DFT results

Calculations on wurtzite GaN alloyed with Mg and Zr at 16.7% and 16.7% of the cation sites, respectively ((0001) film, ε_xx = ε_yy = +2%, single SQS cell (Ga₃₂Mg₈Zr₈N₄₈)) with DFT-r2SCAN (remark: not checked against measurements) yield a unit-cell parameter a of 3.359 Å and a cell length c of 5.128 Å.
With optB88-vdW on rev-vdW-DF2 geometries, we obtain for an ordered monolayer of the phosphonic acid C6H7O3P (R-PO(OH)2 → RPO3* + H2, R = phenyl) on clean Ru(0001) single-crystal surface (grafting density 4.54 molecules/nm², 2 per simulation cell) (remark: this kind of calculation missed its lab check; such changes were mostly too negative; noisy by about 0.05 eV) a coating-induced work function change of -1.29 eV.
Calculations on an O atom (bonded to 1 In, 1 Ga and 2 Zn; to 1 In, 1 Ga and 1 Zn without the defect; 3.34 Å from the defect) at an O vacancy (charge 0; the missing O was bonded to 2 In and 1 Ga; nearest metals In at 1.5 Å, Ga at 1.7 Å, In at 2.5 Å, Zn at 3.2 Å and In at 3.5 Å) in InGaZnO₄ (amorphous, low density, 5.53 g/cm³) with DFT-r2SCAN (remark: such values missed their lab check; a learned potential made the glass; the sign means little, as η is near 1) yield a ¹⁷O C_Q of 2.69 MHz and an asymmetry η_Q of the quadrupole coupling tensor of 0.92.
With optB88-vdW//r²SCAN+rVV10, we obtain for the reaction N-H* + Hf(NO3)4 → N-Hf(NO3)3* + HNO3 on amorphous Si3N4 with 4.3 NH2 and 4.3 NH per nm² (1.16 nm² cell) (remark: r2SCAN+rVV10 missed its lab check on barriers; crowded by its periodic images; its edge-sharing tetrahedra may be unusually reactive; one patch of a glass that a learned potential made; the slab has a lower form) a surface reaction barrier starting from the adsorbed state of 1.08 eV and an E_TS − E(separated reactants) of -0.82 eV.
Calculations on the gas-phase dissociation CH2tBu → Me2C=CH2 + CH3 (parent molecule: neopentyl radical) with CCSD(T)//ωB97X-D3(BJ) (remark: not checked against measurements) yield a bond dissociation energy (BDE) at 0 K of 0.84 eV.
With RPBE, we obtain for O at the coincidence interface of Mo(110) with Ta-terminated WC-type TaN(0001) (one solute atom per 1.05 nm², matched at 15:14 surface cells, rotated by 0.4°, TaN strained by 1.4% and -0.7%) (remark: the same calculation in r2SCAN missed its lab check; an idealized interface, with no sites tried inside the TaN) a solute-induced change in the work of separation per solute atom in the Rice-Wang model, solute on the Mo side after fracture (negative = embrittling) of -1.85 eV.
With DFT-r2SCAN, we obtain for polar orthorhombic (Pca21) HfO₂ with Ba on 3.12% of the cation sites and compensating vacancies on 1.56% of the O sites ((111) epitaxial film, biaxial strain of -2%, alloy modelled by one Hf₃₁BaO₆₃ SQS, spatially uniform switching by oxygen transit through the metal planes, via Pbcm) (remark: not checked against measurements) an energy barrier for polarization reversal of 150.6 meV per formula unit, an energy of the switched state relative to the initial state, with the dopant sites unchanged of -5.2 meV per formula unit and a c-axis spontaneous polarization, half the polarization change on switching of 64.1 μC cm⁻².
With transition-state theory on ωB97M-V//r²SCAN+rVV10, we obtain for Si3H8 adsorbed on amorphous SiO₂ with 4.1×10¹⁴ OH/cm² (simulation cell cross-section 1.45 nm²) (remark: not checked against measurements; one patch of a glass that a learned potential made; the slab has a lower form) an Arrhenius activation energy for molecular desorption (250 °C) of 0.62 eV, a log10 of the rate constant for non-dissociative desorption in s⁻¹ at 150 °C of 9.7, a log10 of the rate constant for non-dissociative desorption in s⁻¹ at 250 °C of 11.2, a log10 of the rate constant for non-dissociative desorption in s⁻¹ at 350 °C of 12.1 and a log10 of the rate constant for non-dissociative desorption in s⁻¹ at 450 °C of 12.8.
Calculations on W incorporated on the Ta sublattice (WTa) in B-tantalum(V) oxide [#15] with DD-RSH-CAM (remark: spin-orbit coupling matters here, and is left out; less sure for a partly filled d or f shell) yield a (+1/0) thermodynamic transition level above the valence band edge of 4.16 eV, a (+1/0) thermodynamic transition level below the conduction band edge of 1.49 eV, a (0/-1) thermodynamic transition level above the valence band edge of 4.67 eV, a (0/-1) thermodynamic transition level below the conduction band edge of 0.98 eV, a (-1/-2) thermodynamic transition level above the valence band edge of 4.92 eV and a (-1/-2) thermodynamic transition level below the conduction band edge of 0.73 eV.
Calculations on a Ga atom (neighbours O at 1.80, 1.88 and 1.88 Å; nearest metal Ga at 2.67 Å; 1.84 Å from the defect) with the most spin in its sphere at an O vacancy holding one H (charge 0; as H on metal; the missing O was bonded to 3 Ga; nearest metals Ga at 1.5 Å, Ga at 1.8 Å, Ga at 2.1 Å, Ga at 3.2 Å and Ga at 3.7 Å) in amorphous Ga-Zn mixed oxide with a molar Ga-to-Zn ratio of 5:1 with DFT-r2SCAN (remark: not checked against measurements; a learned potential made the glass; this method's Ga and In couplings were 30 to 70% too small in two measured radicals; the isotropic part lacks core polarization; this form is never the stable one in HSE06) yield a ⁶⁹Ga isotropic hyperfine coupling constant of 1605 MHz, a smallest-magnitude principal value of the ⁶⁹Ga hyperfine tensor of 1533 MHz, a ⁶⁹Ga HFC tensor principal value of intermediate magnitude of 1535 MHz and a ⁶⁹Ga hyperfine tensor eigenvalue of greatest magnitude of 1746 MHz.
Calculations on formerly bare TiN(100) after exchanging 8.4 N per nm² for F at 3 F per N (0.71 nm^2 surface supercell) with rev-vdW-DF2//r²SCAN+rVV10 (remark: a rebuilt layer, which a real surface needn't reach) yield a work function (WF) of 4.80 eV and a ΔΦ relative to the unmodified surface of 1.62 eV.
With DFT-r2SCAN, we obtain for Si substituting for Al at the Σ3 (112)[1-10] symmetric tilt grain boundary in CsCl-type NiAl (most stable site, one solute atom per 0.80 nm²) a minimum Si-Ni distance from the solute of 2.34 Å, a minimum Si-Al distance from the solute of 2.60 Å, a Bader charge on the Si solute atom of -0.05 e and a V_Voronoi of the Si solute of 11.3 Å^3.